MACE-MPA-0 (machine-learned potential) predicts that neutral Iᵢ in Cu1 I1 O6 Sr1 (P312, no. 149) (supercell size: 27 atoms, reference: pure elements) has a ΔE_f of 1.34 eV.

r²SCAN gives a neutral Zr vacancy in Hf3Zr3NiBi2 (P31m) (27-atom cell, from the pure elements) a ΔE_f of 2.46 eV.

HSE predicts that neutral Cᵢ in Cu1 Ga1 Pd6 (P4/mmm, no. 123) (supercell size: 32 atoms, reference: pure elements) (remark: doubtful: it includes the strain energy of another functional's geometry) has a ΔE_f of 1.56 eV.

SCAN gives neutral V_O (site 2 of 5) in MgCrO₄ (magnesium chromate(VI)) (C2/m, no. 12) (supercell size: 24 atoms, reference: pure elements) (remark: doubtful: it includes the strain energy of another functional's geometry) a ΔE_f of 3.28 eV.

r2SCAN+SOC predicts that neutral Snᵢ in Au2 Cu1 Sn3 (P312, no. 149) (supercell size: 36 atoms, reference: pure elements) (remark: doubtful: it includes the strain energy of another functional's geometry) has a ΔE_f of 1.28 eV.

optB88-vdW gives neutral V_Rh in Mg2 Rh2 Sr1 (I4/mmm, no. 139) (supercell size: 25 atoms, reference: pure elements) (remark: doubtful: it includes the strain energy of another functional's geometry) a ΔE_f of 0.78 eV.

r²SCAN gives neutral V_Pt (site 3 of 4) in Cu1 Pt8 Y3 (Cm, no. 8) (supercell size: 36 atoms, reference: pure elements) (remark: doubtful: it includes the strain energy of another functional's geometry) a ΔE_f of 2.06 eV.

r2SCAN+rVV10 predicts that neutral V_Au in Au4 Pt1 (I4/m, no. 87) (30-site supercell, μ_Pt at the Pt-rich limit) has a ΔE_f of 0.94 eV.

MACE-MPA-0 (machine-learned potential) gives neutral Ca_Au (next to 10 Au and 2 Ca) in Au7 Ca1 (Fm3̄m, no. 225) (32-site supercell, μ_Ca at the Ca-rich limit) a ΔE_f of -1.30 eV.

r2SCAN+rVV10 predicts that neutral Liᵢ in Co1 O6 Se1 Sr1 (P312, no. 149) (supercell size: 27 atoms, reference: pure elements) (remark: doubtful: the reference from which the result counts may be unsound) has a ΔE_f of -3.78 eV.

GGA-PBEsol gives a neutral Ga vacancy (5-fold site) in Sr2Pt4Ga3As (C222) (30-atom cell, from the pure elements) a ΔE_f of 2.11 eV.

r²SCAN predicts that neutral Mg_In in Ge1 In1 Mg2 Sr1 (I4mm, no. 107) (supercell size: 25 atoms, reference: pure elements) has a ΔE_f of 0.79 eV.

MACE-MPA-0 (machine-learned potential) predicts that neutral V_Pb in F2 O9 Pb2 Ti4 (C2/m, no. 12) (supercell size: 34 atoms, reference: pure elements) has a ΔE_f of 3.79 eV.

PET-MAD-S 1.6 (machine-learned potential) predicts that a neutral In vacancy (site 2 of 4) in In4N3P (P3m1) (32-atom cell, from the pure elements) has a ΔE_f of 5.66 eV.

SG4 gives a neutral Zr vacancy (site 3 of 3) in YZr5N6 (C2/m) (36-atom cell, from the pure elements) (remark: doubtful: it includes the strain energy of another functional's geometry) a ΔE_f of 3.92 eV.

r²SCAN predicts that a neutral O vacancy (site 4 of 5) in Ba2OsHO6 (Cm) (30-atom cell, from the pure elements) (remark: not the ground state; doubtful) has a ΔE_f of 3.25 eV.

r2SCAN+rVV10 predicts that a neutral Ru vacancy (14-fold site) in VRu3Si2 (P4/mmm) (24-atom cell, from the pure elements) (remark: doubtful: it includes the strain energy of another functional's geometry) has a ΔE_f of 2.41 eV.

r²SCAN predicts that neutral Ga_Al (next to 2 P and 2 Sb) in Al2 Ga3 P4 Sb1 (Imm2, no. 44) (supercell size: 50 atoms, reference: pure elements) has a ΔE_f of 0.24 eV.

GGA-PBEsol predicts that neutral V_In in Bi1 In2 Pd8 (P4/mmm, no. 123) (supercell size: 33 atoms, reference: pure elements) has a ΔE_f of 3.76 eV.

GGA-PBEsol predicts that a neutral Cr-on-Sc antisite in ScWCr4 (F-43m) (24-atom cell, from the pure elements) has a ΔE_f of 1.19 eV.

r2SCAN+D4 predicts that neutral V_Si in Cs2 Si1 Zn1 (Cmcm, no. 63) (supercell size: 32 atoms, reference: pure elements) has a ΔE_f of 1.80 eV.

r²SCAN gives neutral V_Zr (site 1 of 2) in Mn1 S6 Ti1 Zr2 (R3, no. 146) (supercell size: 30 atoms, reference: pure elements) (remark: doubtful: it includes the strain energy of another functional's geometry) a ΔE_f of 3.91 eV.

MACE-MPA-0 (machine-learned potential) predicts that neutral V_Hf (12-fold site) in Bi2 Ga1 Hf6 (P6̄2m, no. 189) (supercell size: 27 atoms, reference: pure elements) has a ΔE_f of 1.55 eV.

HSE gives neutral V_Sc in Bi1 Cu2 Sc2 (P4/mbm, no. 127) (supercell size: 30 atoms, reference: pure elements) (remark: doubtful: it includes the strain energy of another functional's geometry) a ΔE_f of 2.98 eV.